1. H-terminated Si(100)-(2×1) (initially one H per dimer atom) with 0.8 H atoms per nm² replaced by F, recoil ejection of SiF from the surface, 1.18 nm² cell, 0 K, initial velocity along the outward normal given to the whole SiF unit, which is anchored by 3 Si-Si bonds and whose Si sits 1.51 Å below the top atom: r²SCAN molecular dynamics (remark: not checked against measurements) kinetic energy left in the outward centre-of-mass motion of SiF once free of the surface, estimated for a recoil of 8.685 eV 0.29 eV, kinetic energy left in the outward centre-of-mass motion of SiF once free of the surface, estimated for a recoil of 9.275 eV 1.12 eV